Computed values

We ran r2SCAN meta-GGA on BaAl2TiO6 in R3 (R3 order with 33% unlike pairs) and found that its formation enthalpy is -3.26 eV atom⁻¹.
When Ag<sub>2</sub>NbV<sub>3</sub>W<sub>2</sub> in Pmm2, No. 25 (at 3 GPa) is calculated with DFT-LDA, the density of electronic states g(E) within roughly 0.2 eV on either side of the Fermi level is 1.037 states/eV per atom.
When Ga<sub>2</sub>LaNi<sub>4</sub>Y in P-6m2, No. 187 is calculated with r2SCAN meta-GGA, the elastic tensor component C<sub>33</sub> is 114.8 GPa, the elastic tensor component C<sub>44</sub> is 22.16 GPa, the isotropic Poisson ratio (VRH) is 0.331, the polycrystalline P-wave velocity is 4.433 km/s, the polycrystalline shear wave velocity is 2.228 km/s and the Debye temperature derived from elastic moduli is 287.7 K.
We ran HSE06 hybrid DFT on YRu in P63/mmc and found that its lowest Γ-point phonon frequency excluding acoustic modes (imaginary reported as negative) is 77.05 cm⁻¹.
We ran HSE06 hybrid DFT on AsIn<sub>2</sub>P in Pm, No. 6 (+0.8% biaxial strain in the (001) plane) and found that its theoretical minimum vertical band gap is 0.792 eV.
When Mg<sub>2</sub>MoO<sub>5</sub> in Cmcm, No. 63 (at 15 GPa) is calculated with DFT (PBEsol) (remark: doubtful), the 193 nm extinction coefficient is 0.536.
We ran DFT (PBEsol) on Ba<sub>3</sub>Ge<sub>3</sub>Pb<sub>2</sub>SbSr<sub>3</sub> in C2, No. 5 (+2% biaxial strain in the (010) plane, other dimensions held) and found that its theoretical electronic band gap is 0.00 eV.
We ran r2SCAN meta-GGA on CdGeZn2O4 in P2/m and found that its formation enthalpy is -1.18 eV atom⁻¹.